DFT results

## Li6Sr2Al (C2/m)
r2SCAN+rVV10 results
modulus of elasticity in shear: 8 GPa
Young's modulus (Y): 21 GPa

## In2SiF6 (Fm-3m)
PBE0 results
ε_∞: 2.60
frequency of the lowest Γ-point optical mode: 24 cm^-1
highest phonon frequency at Γ with the non-analytical term correction: 765 cm^-1

## LiGdO2 (Pnma, No. 62)
HSE06, on the structure from r2SCAN results
ε_∞: 3.52

## Ba3Sn2O7 (I4/mmm)
r2SCAN results
modulus of elasticity in shear: 69 GPa
Young's modulus (Y): 174 GPa

## Mn2VSbO6 (P1)
r2SCAN+U results
heat of formation: -2.1 eV per atom

## NaBa3TaO6 (R-3c, No. 167)
HSE06 results
calculated minimum direct energy gap: 4.93 eV
calculated E_gap with SO coupling: 4.93 eV

## Pr2MgIr2 (Immm)
r2SCAN results
volume: 23 Å^3/atom

## La6Ir3Ag (Cm, No. 8)
r2SCAN results
volume: 29 Å^3/atom

## NbCu (Pmmn)
r2SCAN+rVV10 results
heat of formation: 0.1 eV per atom

## alpha-Gd2Mo3O12
r2SCAN+U results
bulk modulus K: 74 GPa

## MnIrO4 (I4_1md, No. 109)
r2SCAN+rVV10 results
volume: 10 Å^3/atom

## Mn2Ge3O8 (C2/m)
r2SCAN+U results
elongation of the Wulff polyhedron: 1.03
degree of flatness of the equilibrium particle shape: 1.33
percentage area of the main crystallographic form in the equilibrium habit: 32 %
weighted surface energy of the Wulff shape: 0.99 J m⁻²
formation energy E_f of 5 nm NPs: -1.886 eV per atom
equilibrium crystal shape (ECS) sphericity Ψ: 0.911